Calculated properties

rhombohedral GeSi7C2 [R3m, no. 160], under biaxial strain of -1% in the (0001) plane by DFT-PBEsol -> out-of-plane strain ε⊥ for the (0001) orientation 0.568 %
tetragonal In4GeS3 [I4/mmm, no. 139], +1% uniaxial deformation along [100] by HSE12 -> calculated energy gap 0.00 eV
orthorhombic PtCs2F2Br2 [Pmm2, no. 25] by DFT-PBEsol -> Debye temperature from elastic constants 122.6 K
tetragonal ZnCa2O2ClBr [I4mm, no. 107] by DFT-PBEsol -> elastic stiffness coefficient c13 25.60 GPa, elastic stiffness coefficient c33 34.78 GPa, elastic stiffness coefficient c44 24.24 GPa, Poisson's ratio νH in the Hill approximation 0.248, longitudinal sound speed in the polycrystalline material 4.727 km s⁻¹, polycrystalline transverse sound velocity 2.735 km s⁻¹
YHf2B6 [P6/mmm] by PET-OMAD-S (machine-learned potential) -> G_VRH 192.5 GPa, Young's modulus (Voigt–Reuss–Hill average) 440.7 GPa, elastic stiffness coefficient c11 490.3 GPa, elastic stiffness coefficient c12 51.30 GPa, elastic stiffness coefficient c13 104.7 GPa, elastic stiffness coefficient c33 365.7 GPa
rhombohedral BiKSeTe [R3m, no. 160] by DFT (LDA) -> average volume per atom 31.3 A^3/atom
orthorhombic MgCaS2 [Cmcm, no. 63] by DFT-HSE06 -> calculated minimum direct energy gap 4.120 eV, direction-averaged hole mass mh (harmonic mean) 0.518 m_0
Be2SnGeAs4 [I-4], -1% biaxial strain in the (001) plane by DFT-PBEsol -> average volume per atom 20.5 A^3/atom
orthorhombic W6B3C [Amm2, no. 38] by DFT-PBEsol -> Debye temperature from elastic constants 418.2 K
monoclinic ditin trioxide [P21/c, no. 14] by DFT-r2SCAN -> calculated energy gap 1.56 eV
rhombohedral zirconium(IV) selenide [R-3m, no. 166], fixed ZrS2 cell by r2SCAN+D3(BJ) -> ⟨dNN⟩ 2.651 Å, mean bond length between the Se site and its 3 nearest neighbours 2.651 Å
trigonal Tl2Al2SSe3 [P3m1, no. 156] by HSEsol -> lowest optical phonon frequency at Γ (imaginary shown as negative) 32.10 cm⁻¹
tetragonal RhPd5V2 [I4/mmm, no. 139] by SevenNet-l3i5 (machine-learned potential) -> elastic stiffness coefficient c44 98.49 GPa, Poisson's ratio νH in the Hill approximation 0.331, longitudinal sound speed in the polycrystalline material 5.329 km s⁻¹, polycrystalline transverse sound velocity 2.681 km s⁻¹, Debye temperature from elastic constants 365.5 K
InAlPSb [R3m], -1.2% uniaxial strain along [1-100] by DFT-PBEsol -> average volume per atom 27.0 A^3/atom
tetragonal Ba2C [P4/nmm, no. 129] by DFT-HSE06 -> average volume per atom 48.6 A^3/atom
BiSb3P4S4 [P1] by r2SCAN+D3(BJ) -> average volume per atom 26.5 A^3/atom